Compound  Space group  Functional  Remark  Energy relative to the Imm2 structure [meV/atom]
MoNb  Cmmm, orthorhombic  PET-OMAD-S (machine-learned potential)  -  20.54
GaZnLa  Ima2, orthorhombic  DFT-LDA  doubtful: it includes the strain energy of another functional's geometry  7.02
SnS  P6₃mc, hexagonal  MACE-MPA-0 (machine-learned potential)  doubtful  138.5
TiPtO4  P2/m  HSE06+D3(BJ)  doubtful: it includes the strain energy of another functional's geometry  -7.36